First-principles data

## Mo-doped SnO2 (P42/mnm, 3.12% of Sn sites substituted, 8.6×10²⁰ cm⁻³), periodic array of neutral dopants, at the undoped r2SCAN lattice, no spin-orbit coupling
r2SCAN meta-GGA results
remark: not checked against measurements; dopant states pin the Fermi level, so the carrier count is an estimate
Fermi level relative to the conduction band minimum: 0.285 eV